Simulation summary

Task: estimate the TASK result for hexagonal CaCu$_{5}$ in #191 (remark: not checked against measurements).
Answer: (ρ₀λ)_a, constant mean free path 13.4 ×10⁻¹⁶ Ω m², ρ₀λ product along c (constant mean free path approximation) 6.54 ×10⁻¹⁶ Ω m² and orientation-averaged ρ₀λ figure of merit in the constant-mean-free-path approximation 9.94 ×10⁻¹⁶ Ω m²

Task: estimate the r2SCAN with spin–orbit coupling result for Ca3Pb in Pm-3m (r2SCAN structure) (remark: its Fermi surface is small, so slight doping could change this greatly; it has a gap, or nearly one, in some functional, so may be no metal; the lattice has imaginary phonons at 295 K in one or more functionals).
Answer: ρ₀ × λ, isotropic constant electron mean free path 175 ×10⁻¹⁶ Ω m²

Q: What does HSE06 give for tetragonal SrNi$_{2}$Ge$_{2}$ in #139 (relaxed using the r2SCAN functional)?
A: The (ρ₀λ)_a, constant mean free path is 9.30 ×10⁻¹⁶ Ω m², the ρ₀λ product along c (constant mean free path approximation) is 14.3 ×10⁻¹⁶ Ω m² and the ρ$_{0λ}$ from the directionally averaged conductivity in the constant-mean-free-path approximation is 10.5 ×10⁻¹⁶ Ω m².

Task: estimate the LAK result for Mg3Co2Ga7 in C2/c (r2SCAN structure, axes a < c < b).
Answer: ρ$_{0λ}$ from the directionally averaged conductivity in the constant-mean-free-path approximation 21.3 ×10⁻¹⁶ Ω m²

Q: What does PBEsol give for RhHg2 in P4/mmm (r2SCAN structure)?
A: The (ρ₀λ)_a, constant mean free path is 14.1 ×10⁻¹⁶ Ω m², the ρ₀λ product along c (constant mean free path approximation) is 18.5 ×10⁻¹⁶ Ω m² and the ρ$_{0λ}$ from the directionally averaged conductivity in the constant-mean-free-path approximation is 15.3 ×10⁻¹⁶ Ω m².

Task: estimate the r2SCAN result for cubic Pd$_{3}$In in #221 (remark: not checked against measurements).
Answer: ρ₀ × λ, isotropic constant electron mean free path 9.95 ×10⁻¹⁶ Ω m²

Task: estimate the PBEsol result for sudburyite (PdSb) in #194 (relaxed using the r2SCAN functional).
Answer: (ρ₀λ)_a, constant mean free path 10.0 ×10⁻¹⁶ Ω m², ρ₀λ product along c (constant mean free path approximation) 10.5 ×10⁻¹⁶ Ω m² and ρ$_{0λ}$ from the directionally averaged conductivity in the constant-mean-free-path approximation 10.2 ×10⁻¹⁶ Ω m²

Task: estimate the PBEsol result for orthorhombic YCoSi$_{2}$ in #63 (r²SCAN meta-GGA geometry, axes labelled b, a, c from longest to shortest).
Answer: (ρ₀λ)_a, constant mean free path 11.2 ×10⁻¹⁶ Ω m², resistivity–mean free path product for transport along b, constant-λ approximation 31.7 ×10⁻¹⁶ Ω m², ρ₀λ product along c (constant mean free path approximation) 8.50 ×10⁻¹⁶ Ω m² and ρ$_{0λ}$ from the directionally averaged conductivity in the constant-mean-free-path approximation 12.6 ×10⁻¹⁶ Ω m²

Q: What does LAK give for monoclinic La$_{4}$Si$_{4}$I$_{3}$ in #12 (r2SCAN-relaxed structure, b < c < a) (remark: without dispersion, so weakly bound layers or chains may lie too far apart)?
A: The ρ$_{0λ}$ from the directionally averaged conductivity in the constant-mean-free-path approximation is 77.5 ×10⁻¹⁶ Ω m².

Q: What does LAK give for L10 PdZn (remark: not checked against measurements)?
A: The (ρ₀λ)_a, constant mean free path is 14.4 ×10⁻¹⁶ Ω m², the ρ₀λ product along c (constant mean free path approximation) is 7.34 ×10⁻¹⁶ Ω m² and the orientation-averaged ρ₀λ figure of merit in the constant-mean-free-path approximation is 10.9 ×10⁻¹⁶ Ω m².

Task: estimate the HSE06 result for rhombohedral Li$_{3}$Al$_{2}$ in #166 (relaxed using the r2SCAN functional).
Answer: (ρ₀λ)_a, constant mean free path 16.4 ×10⁻¹⁶ Ω m², ρ₀λ product along c (constant mean free path approximation) 18.8 ×10⁻¹⁶ Ω m² and ρ$_{0λ}$ from the directionally averaged conductivity in the constant-mean-free-path approximation 17.1 ×10⁻¹⁶ Ω m²

Task: estimate the r2SCAN result for LaPd in Cmcm (remark: not checked against measurements).
Answer: (ρ₀λ)_a, constant mean free path 13.0 ×10⁻¹⁶ Ω m², resistivity–mean free path product for transport along b, constant-λ approximation 16.6 ×10⁻¹⁶ Ω m², ρ₀λ product along c (constant mean free path approximation) 9.26 ×10⁻¹⁶ Ω m² and orientation-averaged ρ₀λ figure of merit in the constant-mean-free-path approximation 12.2 ×10⁻¹⁶ Ω m²

Q: What does LAK give for orthorhombic ScGe in #63 (r²SCAN meta-GGA geometry, axes labelled b, a, c from longest to shortest)?
A: The (ρ₀λ)_a, constant mean free path is 51.0 ×10⁻¹⁶ Ω m², the resistivity–mean free path product for transport along b, constant-λ approximation is 28.9 ×10⁻¹⁶ Ω m², the ρ₀λ product along c (constant mean free path approximation) is 7.38 ×10⁻¹⁶ Ω m² and the ρ$_{0λ}$ from the directionally averaged conductivity in the constant-mean-free-path approximation is 15.8 ×10⁻¹⁶ Ω m².

Q: What does r2SCAN give for orthorhombic SrPtIn$_{4}$ in #63 (structure optimized with r2SCAN, axes chosen so that b > c > a)?
A: The (ρ₀λ)_a, constant mean free path is 13.9 ×10⁻¹⁶ Ω m², the resistivity–mean free path product for transport along b, constant-λ approximation is 24.9 ×10⁻¹⁶ Ω m², the ρ₀λ product along c (constant mean free path approximation) is 18.6 ×10⁻¹⁶ Ω m² and the ρ$_{0λ}$ from the directionally averaged conductivity in the constant-mean-free-path approximation is 18.1 ×10⁻¹⁶ Ω m².

Q: What does HSE06 give for orthorhombic Zr$_{5}$Pd$_{9}$P$_{7}$ in #38 (structure optimized with r2SCAN, axes chosen so that b > c > a)?
A: The (ρ₀λ)_a, constant mean free path is 43.4 ×10⁻¹⁶ Ω m², the resistivity–mean free path product for transport along b, constant-λ approximation is 81.8 ×10⁻¹⁶ Ω m², the ρ₀λ product along c (constant mean free path approximation) is 47.0 ×10⁻¹⁶ Ω m² and the ρ$_{0λ}$ from the directionally averaged conductivity in the constant-mean-free-path approximation is 53.0 ×10⁻¹⁶ Ω m².

Q: What does r2SCAN with spin–orbit coupling give for tetragonal CaIr$_{2}$Ge$_{2}$ in #139 (relaxed using the r2SCAN functional)?
A: The (ρ₀λ)_a, constant mean free path is 23.2 ×10⁻¹⁶ Ω m², the ρ₀λ product along c (constant mean free path approximation) is 14.9 ×10⁻¹⁶ Ω m² and the ρ$_{0λ}$ from the directionally averaged conductivity in the constant-mean-free-path approximation is 19.6 ×10⁻¹⁶ Ω m².

Task: estimate the LAK result for tetragonal CaAu$_{2}$Si$_{2}$ in #139 (relaxed using the r2SCAN functional).
Answer: (ρ₀λ)_a, constant mean free path 16.2 ×10⁻¹⁶ Ω m², ρ₀λ product along c (constant mean free path approximation) 13.0 ×10⁻¹⁶ Ω m² and ρ$_{0λ}$ from the directionally averaged conductivity in the constant-mean-free-path approximation 15.0 ×10⁻¹⁶ Ω m²

Q: What does PBEsol give for orthorhombic NaAuSn in #62 (r²SCAN meta-GGA geometry, axes labelled c, a, b from longest to shortest)?
A: The (ρ₀λ)_a, constant mean free path is 35.9 ×10⁻¹⁶ Ω m², the resistivity–mean free path product for transport along b, constant-λ approximation is 19.3 ×10⁻¹⁶ Ω m², the ρ₀λ product along c (constant mean free path approximation) is 23.3 ×10⁻¹⁶ Ω m² and the ρ$_{0λ}$ from the directionally averaged conductivity in the constant-mean-free-path approximation is 24.5 ×10⁻¹⁶ Ω m².

Q: What does PBEsol give for B2 YAl (relaxed using the r2SCAN functional)?
A: The ρ₀ × λ, isotropic constant electron mean free path is 22.0 ×10⁻¹⁶ Ω m².

Q: What does HSE06 give for marcasite-type CuSe$_{2}$ (r²SCAN meta-GGA geometry, axes labelled b, a, c from longest to shortest)?
A: The (ρ₀λ)_a, constant mean free path is 11.1 ×10⁻¹⁶ Ω m², the resistivity–mean free path product for transport along b, constant-λ approximation is 16.3 ×10⁻¹⁶ Ω m², the ρ₀λ product along c (constant mean free path approximation) is 14.3 ×10⁻¹⁶ Ω m² and the ρ$_{0λ}$ from the directionally averaged conductivity in the constant-mean-free-path approximation is 13.6 ×10⁻¹⁶ Ω m².

Q: What does HSE06 give for AuCu3-type YTl$_{3}$ (relaxed using the r2SCAN functional)?
A: The ρ₀ × λ, isotropic constant electron mean free path is 11.5 ×10⁻¹⁶ Ω m².

Q: What does r2SCAN give for orthorhombic Lu$_{3}$Ir$_{2}$Ge$_{3}$ in #63 (crystal structure from r²SCAN, cell edges a, b, c in order of increasing length)?
A: The (ρ₀λ)_a, constant mean free path is 16.6 ×10⁻¹⁶ Ω m², the resistivity–mean free path product for transport along b, constant-λ approximation is 35.3 ×10⁻¹⁶ Ω m², the ρ₀λ product along c (constant mean free path approximation) is 29.2 ×10⁻¹⁶ Ω m² and the ρ$_{0λ}$ from the directionally averaged conductivity in the constant-mean-free-path approximation is 24.4 ×10⁻¹⁶ Ω m².

Q: What does LAK give for 4H-Ag in #194 (remark: not checked against measurements)?
A: The (ρ₀λ)_a, constant mean free path is 8.48 ×10⁻¹⁶ Ω m², the ρ₀λ product along c (constant mean free path approximation) is 8.79 ×10⁻¹⁶ Ω m² and the orientation-averaged ρ₀λ figure of merit in the constant-mean-free-path approximation is 8.58 ×10⁻¹⁶ Ω m².

Task: estimate the r2SCAN with spin–orbit coupling result for Ca2Ag7 in Cmcm (r2SCAN structure, axes b < a < c).
Answer: (ρ₀λ)_a, constant mean free path 17.3 ×10⁻¹⁶ Ω m², resistivity–mean free path product for transport along b, constant-λ approximation 18.3 ×10⁻¹⁶ Ω m², ρ₀λ product along c (constant mean free path approximation) 15.1 ×10⁻¹⁶ Ω m² and ρ$_{0λ}$ from the directionally averaged conductivity in the constant-mean-free-path approximation 16.8 ×10⁻¹⁶ Ω m²